Computed values

* RbBrF2 (R-3m, #166): r2SCAN (remark: without LO-TO splitting) highest Γ-point phonon frequency 456 cm-1
* TlNbOBr4 (C2), +3.6% shear strain between [010] and [100]: rVV10 (remark: without LO-TO splitting) highest Γ-point phonon frequency 646 cm-1
* Mn2FeIn (P4/mmm, #123): PBEsol (remark: without LO-TO splitting) highest Γ-point phonon frequency 297 cm-1
* Sr2NiCuSb2 (P-6m2), -1.2% biaxial strain in the (0001) plane: MACE-MPA-0 (machine-learned potential) (remark: without LO-TO splitting) highest Γ-point phonon frequency 189 cm-1
* RbMg4P2As (P4/mmm), +3.6% uniaxial strain along [100], other dimensions held: PBEsol+D3(BJ) (remark: without LO-TO splitting) highest Γ-point phonon frequency 366 cm-1
* Al4AsSb3 (P3m1, #156): PBEsol (remark: without LO-TO splitting) highest Γ-point phonon frequency 352 cm-1
* KNa2VO4 (I-42m, #121): r2SCAN+D3(BJ) (remark: without LO-TO splitting) highest Γ-point phonon frequency 837 cm-1
* Zn4SeTe3 (P3m1, #156): r2SCAN (remark: without LO-TO splitting) highest Γ-point phonon frequency 219 cm-1
* WAl2Cu (P4/mmm): PET-OMat-S (machine-learned potential) (remark: without LO-TO splitting) highest Γ-point phonon frequency 296 cm-1
* ZnAu2Al (P4/mmm, #123): PBEsol (remark: without LO-TO splitting) highest Γ-point phonon frequency 220 cm-1
* CaAg4P2 (Cmmm, #65), +1.6% biaxial strain in the (001) plane: PBEsol (remark: without LO-TO splitting) highest Γ-point phonon frequency 384 cm-1
* YSn (Cmcm, #63): PBEsol (remark: without LO-TO splitting) highest Γ-point phonon frequency 180 cm-1
* inverse Heusler Mn2FeAl (F-43m), on the lattice of Mn2FeGa: PBEsol (remark: doubtful; without LO-TO splitting) highest Γ-point phonon frequency 378 cm-1
* CsCaP (P4/nmm, #129), -1% biaxial strain in the (001) plane: r2SCAN+D4 (remark: without LO-TO splitting) highest Γ-point phonon frequency 252 cm-1
* VRu5 (Cmmm, #65), on the lattice of VNi5: r2SCAN (remark: without LO-TO splitting) highest Γ-point phonon frequency 394 cm-1
* FrAgCuPo2 (I-4m2, #119): HSE06 (remark: without LO-TO splitting) highest Γ-point phonon frequency 127 cm-1
* Ti6N (P-31m, #162), +0.5% biaxial strain in the (0001) plane: r2SCAN (remark: without LO-TO splitting) highest Γ-point phonon frequency 549 cm-1
* CaAg3Ga2 (Cmmm, #65), +2% biaxial strain in the (001) plane, other dimensions held: HSE06 (remark: without LO-TO splitting) highest Γ-point phonon frequency 193 cm-1
* In3AlP2Sb2 (P3m1, #156): MACE-MPA-0 (machine-learned potential) (remark: without LO-TO splitting) highest Γ-point phonon frequency 374 cm-1
* Pb5C3Ge2 (I-4m2, #119): PBEsol (remark: without LO-TO splitting) highest Γ-point phonon frequency 464 cm-1
* GeSn4C (Cm, #8): r2SCAN (remark: without LO-TO splitting) highest Γ-point phonon frequency 595 cm-1
* Nb4Mo3Pt (Pmmm, #47), +4.5% biaxial strain in the (001) plane, other dimensions held: MACE-MPA-0 (machine-learned potential) (remark: without LO-TO splitting) highest Γ-point phonon frequency 204 cm-1
* NiLa3O (Pm-3m): HSE12s (remark: without LO-TO splitting) highest Γ-point phonon frequency 393 cm-1
* Mg2CdZnSe4 (R3m, #160): SevenNet-l3i5 (machine-learned potential) (remark: without LO-TO splitting) highest Γ-point phonon frequency 297 cm-1